A neutral P atom on Si's site in H-covered 4H-SiC(11-20) (1.07 nm² cell) was studied in rev-vdW-DF2//r2SCAN+rVV10 (remark: r2SCAN+rVV10 missed its lab check), where its segregation energy from the fifth atomic layer to the top atomic layer (negative if favourable) equals -0.05 eV, its segregation energy from the fifth atomic layer to the second atomic layer (negative if favourable) equals 0.01 eV, its energy of segregation to atomic layer 3 from atomic layer 5 (negative values favor segregation) equals 0.02 eV, its segregation energy from the fifth atomic layer to the fourth atomic layer (negative if favourable) equals -0.01 eV and its segregation energy from the fifth atomic layer to the top atomic layer, with that site's H gone to the gas as ½ H2 (negative if favourable) equals -1.56 eV.
Within PBE0-D3(BJ)//ωB97X-D3(BJ), gaseous AlMe(OSiH3) (name: methyl(siloxo)aluminium) (remark: not checked against measurements) is found to have an ionization energy without geometry relaxation of 7.54 eV, an adiabatic ionisation potential (AIP) of 6.63 eV, a vertical electron affinity EA_v of 0.85 eV, an adiabatic electron affinity EA_ad of 1.15 eV and an anion vertical detachment energy of 1.52 eV.
W on Hf's site in monoclinic HfO2 (space group P21/c) (charge -2, spin 1, about C1 symmetry, nucleus: O with 3 Hf at 2.06 to 2.13 Å, 2.8 Å from the atom with the most spin) was studied in DD-PBE0 on HSE06 geometries (remark: this charge is never the stable one), where its isotropic part of the ¹⁷O hyperfine tensor equals -12.4 MHz, its ¹⁷O anisotropic hfi parameter (A∥ − a)/2 equals -1.26 MHz, its ¹⁷O nuclear quadrupole coupling e²Qq/h equals 0.94 MHz and its ∫(ρ↑ − ρ↓) dV over the atom's Voronoi cell equals 0.034 electrons.
Gd on C's site in 4H-SiC (space group P63mc) (on the 2a site with 4 Si neighbours at a mean 1.89 Å) was studied in G0W0 from r2SCAN + r2SCAN relaxation energies (remark: a charge may not be stable; the host's gap may be too narrow; not converged with the cell's size; not checked against measurements; 4f levels left out), where its (1-/0) charge transition level above the VBM equals 2.67 eV.
Within HSE06, F in an interstitial position paired with H in an interstitial position in baddeleyite (ZrO2) (-1 charge state, S = 1/2, symmetry close to C1) (remark: this charge is never the stable one) is found to have a total spin population on the F atoms of 0.00 electrons, a total spin population on the H atoms of 0.01 electrons, a total spin population on the O atoms of 0.28 electrons and a total spin population on the Zr atoms of 0.70 electrons.
N2 adsorbed on Ru(0001) was studied in optB88-vdW//rev-vdW-DF2 (remark: the same calculation in rev-vdW-DF2 missed its lab check), where its Ead (negative = bound) equals -0.73 eV and its formation energy with NH3(g) and H2(g) as reference states equals 0.82 eV.
Within ωB97X-D3(BJ), gaseous Rh(EtCp)(CO) (name: carbonyl(ethylcyclopentadienyl)rhodium) (remark: a ground state's spin is unsure) is found to have a zero-point vibrational energy of 4.046 eV.
Within r²SCAN, H interstitial near the amorphous SiO2/amorphous InGaZnO4 interface (distance to interface 1 = 3.5 Å, in a-InGaZnO4, CN(O) = 1 at q = +1, CN(Ga) = 1 at q = -1) (remark: one site in one model; one charge is only metastable; its depth differs with its charge; the same calculation in HSE06 missed its lab check) is found to have an Et − Ev (+1/-1), a-InGaZnO4 of 2.71 eV.
A Ga atom (bonded to 5 O; 2.69 Å from the defect) at interstitial H (charge -1; as H on metal; nearest metals In at 1.9 Å, In at 1.9 Å, Ga at 2.7 Å, Ga at 2.8 Å and Ga at 3.3 Å) in amorphous ternary oxide containing indium and gallium in a mole ratio of 1 to 2 was studied in HSE06 on r2SCAN geometries (remark: such values missed their lab check; a learned potential made the glass; usually not the lowest form at this charge; the sign means little, as η is near 1), where its NQCC C_Q for Ga-71 equals -16.8 MHz.
Within r²SCAN, vacancy-mediated migration of Hf in Rh (space group Fm-3m) (replacing rhodium, with a rhodium-site vacancy as its partner) is found to have a net atomic charge of Hf from Bader analysis, lowest-energy state of 1.78 e, a m_Hf, lowest-energy state of 0.0 μ_B, a defect-induced volume change upon relaxation, lowest-energy state of 0.6 Å^3 and a d_min(Hf-Rh) in the lowest-energy configuration of 2.66 Å.
an isolated pair of neutral C and P atoms (lowest electronic state found, classical scattering by the repulsive part of the potential, C striking P at rest, by laboratory energy) was studied in scalar-relativistic r2SCAN (remark: not checked against measurements), where its nuclear contribution to the stopping cross section at 139 eV equals 107 eV Å², its nuclear contribution to the stopping cross section at 416 eV equals 160 eV Å², its nuclear contribution to the stopping cross section at 1388 eV equals 219 eV Å² and its nuclear contribution to the stopping cross section at 4163 eV equals 242 eV Å².
SnCl2 + Zn(C2H5)2 → Sn(C2H5)Cl + Zn(C2H5)Cl (gas-phase ligand exchange) was studied in collision-limit rate theory on CCSD(T)//ωB97X-D3(BJ) (remark: not checked against measurements; no saddle was found, and the real rate may be far lower), where its log10 rate constant (upper bound, cm3 molecule-1 s-1, 100 °C, high-P limit) equals -9.6, its log10 rate constant (upper bound, cm3 molecule-1 s-1, 200 °C, high-P limit) equals -9.6, its log10 rate constant (upper bound, cm3 molecule-1 s-1, 300 °C, high-P limit) equals -9.5 and its log10 rate constant (upper bound, cm3 molecule-1 s-1, 400 °C, high-P limit) equals -9.5.
Within PBEsol ΔSCF on r2SCAN+rVV10 geometries, a C atom (in C7H6O; bonded to 3 C) of reacted benzaldehyde (inserted into a surface Si-N bond) on amorphous Si3N4 with 4.3 NH2 and 4.3 NH per nm² (coverage 0.86 per nm²) (remark: its lab check passed, but had no case like this; one small patch, and a learned potential made the glass; the surface is metastable, as it has a lower form; other products may be lower) is found to have a C 1s core-electron binding energy (CEBE) from the adsorbate-free substrate's vacuum level on a scale anchored to one measured line of 289.61 eV.
An In atom (with a share of the trapped electrons; neighbours O at 2.10, 2.20 and 2.21 Å; nearest metal In at 2.86 Å; 1.7 Å from the defect) at an O vacancy holding one H (charge -1; as H on metal; the missing O was bonded to 1 In, 1 Ga and 2 Zn; nearest metals In at 1.7 Å, In at 2.1 Å, Zn at 2.2 Å, Ga at 2.7 Å and Zn at 3.2 Å) in amorphous mixed oxide of indium, gallium and zinc in the atomic proportions 1:1:2 was studied in HSE06 on r2SCAN geometries (remark: such values missed their lab check, which had only other elements; a learned potential made the glass; metals trap two of the electrons, and in HSE06 such forms are almost never as stable as charge +1; includes a lasting rearrangement of the glass), where its ¹¹⁵In quadrupolar coupling constant C_Q equals -268 MHz and its asymmetry parameter η of the electric field gradient tensor equals 0.42.
Within rev-vdW-DF2//r2SCAN+rVV10, the reaction O-H* + Hf(MeCp)2Me(OMe) → O-Hf(MeCp)2Me* + MeOH (Hf(MeCp)2Me(OMe) = methoxo(methyl)bis(methylcyclopentadienyl)hafnium) at a full inhibitor layer of butylphosphonic acid (bound by BuPO3H2 + OH* → PC4H10O3* + H2O; 3.4 per nm²), less one molecule per cell, on amorphous SiO2 with 4.1 OH per nm² (1.45 nm² cell) (remark: not checked against measurements; a spectator ligand has slipped on or left its metal; from a constrained structure, not a true saddle; one patch of a glass that a learned potential made; the slab has a lower form) is found to have a ΔETS (vs. separated reactants) of 0.77 eV, an activation energy from the adsorbed state of 1.61 eV and a change in transition-state energy due to the inhibitor (inhibited − uninhibited, most favorable site on each) of 1.50 eV.
the gas-phase reaction Ni(dmap)2 + HF → NiF(dmap) + Hdmap (dmap: 1-dimethylamino-2-propoxo) was studied in transition-state theory on r2SCAN-D4//PBE0-D3(BJ) (remark: not checked against measurements; the saddle lies below the separated products; a ground state's spin is unsure; the reactants first form a complex; the products need a change of spin; the barrier from the reactants' complex may be much higher), where its log10 of the pseudo-first-order rate coefficient (s⁻¹) at 200 °C under 100 Pa of the co-reactant equals 5.3, its log10 of the pseudo-first-order rate coefficient (s⁻¹) at 300 °C under 100 Pa of the co-reactant equals 5.2 and its log10 of the pseudo-first-order rate coefficient (s⁻¹) at 400 °C under 100 Pa of the co-reactant equals 4.8.